(101)-oriented alpha-cristobalite SiO2 with 4.9 Q3 Si-OH surface sites per nm², band of the O-H stretch of weakly hydrogen-bonded OH bonded to Si (one mode per cell) at the reacting site before the step O-SiMe3* + ZrCp(NMe2)3 → O-Zr(C5H5)(NMe2)2* + SiMe3(NMe2) (earlier: SiMe3(NMe2) binds at O-H and loses NMe2 as HNMe2), in-plane cell area of 1.6 nm² by PBEsol (remark: not checked against measurements) -> infrared intensity (per cell, field normal to the surface) 16 km/mol
2×1-reconstructed (100) face of silicon with one hydrogen atom chemisorbed on every dimer atom, band of the skeletal bend at C bonded to two C and O (mixed with the rock of CH3 bonded to C; antisymmetric Ir-O stretch of O bonded to C and Ir; the 2nd highest in wavenumber of 4 such; 6 modes per cell) at the reacting site after the step Si-H* + Ir(acac)3 → Si-Ir(acac)2* + Hacac, in-plane cell area of 1.2 nm² by rev-vdW-DF2 (remark: not checked against measurements; the product may have lower forms) -> infrared intensity (per cell, field normal to the surface) 1.5 km/mol